Calculated properties

compound & symmetry & method & result \\
\hline
La$_{2}$NiS & Cmcm & r²SCAN & nearest neighbours (Ni–Ni) 2.60 Å; nearest neighbours (La–S) 2.91 Å \\
Ba$_{5}$In & C2/m & r²SCAN & nearest neighbours (Ba–In) 3.62 Å; nearest neighbours (Ba–Ba) 4.07 Å \\
La6Bi2Te3S & C2/m & r2SCAN+rVV10 & nearest neighbours (La–S) 2.92 Å; nearest neighbours (La–Te) 3.20 Å; nearest neighbours (La–Bi) 3.22 Å \\
CsAg$_{2}$InCl$_{6}$ & R3 & r2SCAN+rVV10 & nearest neighbours (In–Cl) 2.54 Å; nearest neighbours (Ag–Cl) 2.69 Å; nearest neighbours (Cs–Cl) 3.29 Å \\
La$_{3}$Sc$_{2}$Mg$_{3}$ & Immm & r²SCAN & nearest neighbours (Sc–Mg) 3.10 Å; nearest neighbours (La–Mg) 3.38 Å \\
ZrAl$_{7}$ & Fm-3m & r²SCAN & nearest neighbours (Al–Al) 2.88 Å; nearest neighbours (Zr–Al) 2.88 Å \\
Ti3IrC & Imma & r²SCAN & nearest neighbours (Ti–C) 2.11 Å; nearest neighbours (Ti–Ir) 2.49 Å \\
CoPdP$_{2}$O$_{7}$ & C2 & r2SCAN+U & nearest neighbours (P–O) 1.49 Å; nearest neighbours (Co–O) 1.96 Å; nearest neighbours (Pd–O) 2.08 Å \\
Zr$_{2}$CuSb$_{3}$ & P-4m2 & r²SCAN & nearest neighbours (Cu–Sb) 2.78 Å; nearest neighbours (Zr–Sb) 2.94 Å \\
CrNi$_{15}$Ge$_{4}$ & P4/mmm & r²SCAN & nearest neighbours (Cr–Ni) 2.48 Å; nearest neighbours (Ni–Ni) 2.48 Å; nearest neighbours (Ni–Ge) 2.49 Å \\
Pt$_{12}$In$_{3}$Sb & P4/mmm & r²SCAN & nearest neighbours (Pt–In) 2.81 Å; nearest neighbours (Pt–Pt) 2.83 Å; nearest neighbours (Pt–Sb) 2.84 Å \\
BaCaCd$_{2}$F$_{8}$ & Pmmm & r²SCAN & nearest neighbours (Ca–F) 2.34 Å; nearest neighbours (Cd–F) 2.35 Å; nearest neighbours (Ba–F) 2.55 Å \\
CaOsBr6 & C2/m & r2SCAN+rVV10 & nearest neighbours (Os–Br) 2.49 Å; nearest neighbours (Ca–Br) 2.87 Å \\
Cs$_{2}$KTl$_{3}$F$_{6}$ & C2/m & r²SCAN & nearest neighbours (K–F) 2.54 Å; nearest neighbours (Tl–F) 2.55 Å; nearest neighbours (Cs–F) 2.92 Å \\
Sr2FeTcO6 & I4/m & r2SCAN+U & nearest neighbours (Tc–O) 1.94 Å; nearest neighbours (Fe–O) 2.00 Å; nearest neighbours (Sr–O) 2.62 Å \\
Sc$_{2}$Ga$_{8}$Al & P4/mmm & r²SCAN & nearest neighbours (Ga–Al) 2.67 Å; nearest neighbours (Ga–Ga) 2.84 Å; nearest neighbours (Sc–Ga) 2.84 Å \\
HfZrTiPd$_{4}$P$_{4}$ & Pm & r²SCAN & nearest neighbours (Pd–P) 2.38 Å; nearest neighbours (Ti–P) 2.45 Å; nearest neighbours (Hf–P) 2.64 Å; nearest neighbours (Zr–P) 2.68 Å \\
Cs$_{3}$Na$_{2}$LaBr$_{9}$ & P-3m1 & r2SCAN+rVV10 & nearest neighbours (Na–Br) 2.82 Å; nearest neighbours (La–Br) 2.89 Å; nearest neighbours (Cs–Br) 3.97 Å \\
CaRu6P4 & P-6m2 & r²SCAN & nearest neighbours (Ru–P) 2.34 Å; nearest neighbours (Ca–P) 2.91 Å \\
PdAu$_{14}$Sb & Amm2 & r²SCAN & nearest neighbours (Au–Au) 2.84 Å; nearest neighbours (Pd–Sb) 2.87 Å \\
Au2Bi2Sb & R-3m & r2SCAN+rVV10 & nearest neighbours (Au–Sb) 2.85 Å; nearest neighbours (Au–Bi) 2.90 Å \\
Sr$_{2}$Pt$_{4}$AgSb$_{3}$ & P-4m2 & r²SCAN & nearest neighbours (Pt–Sb) 2.58 Å; nearest neighbours (Pt–Ag) 2.69 Å; nearest neighbours (Sr–Ag) 3.50 Å \\
Sr$_{2}$AuGa$_{7}$ & P-4m2 & r²SCAN & nearest neighbours (Ga–Ga) 2.54 Å; nearest neighbours (Au–Ga) 2.62 Å; nearest neighbours (Sr–Ga) 3.37 Å \\
Pt$_{4}$Zn$_{4}$Ga$_{3}$ & Immm & r²SCAN & nearest neighbours (Pt–Ga) 2.55 Å; nearest neighbours (Pt–Zn) 2.60 Å \\
Mg$_{8}$Pt$_{4}$B & Fd-3m & r²SCAN & nearest neighbours (Pt–B) 2.11 Å; nearest neighbours (Mg–B) 2.65 Å; nearest neighbours (Mg–Pt) 2.68 Å \\
Sr$_{2}$NiRuGa$_{6}$ & C2/m & r²SCAN & nearest neighbours (Ni–Ga) 2.32 Å; nearest neighbours (Ru–Ga) 2.46 Å; nearest neighbours (Sr–Ga) 3.27 Å \\
Sr$_{3}$H$_{5}$Br & Cmcm & r²SCAN & nearest neighbours (Sr–H) 2.39 Å; nearest neighbours (Sr–Br) 3.23 Å \\
La$_{3}$MgAl & Cmcm & r²SCAN & nearest neighbours (La–Al) 3.34 Å; nearest neighbours (La–Mg) 3.35 Å \\
Zr2NiGa2 & C2/m & r²SCAN & nearest neighbours (Ni–Ga) 2.35 Å; nearest neighbours (Zr–Ga) 2.77 Å \\
Co$_{2}$GaSe$_{4}$ & Fd-3m & r²SCAN & nearest neighbours (Co–Se) 2.42 Å; nearest neighbours (Ga–Se) 2.46 Å \\
Li3Ir2H9 & P63/mmc & r²SCAN & nearest neighbours (Ir–H) 1.60 Å; nearest neighbours (Li–H) 2.18 Å \\
La$_{3}$Pd$_{5}$ & Cmcm & r²SCAN & nearest neighbours (Pd–Pd) 2.77 Å; nearest neighbours (La–Pd) 2.88 Å \\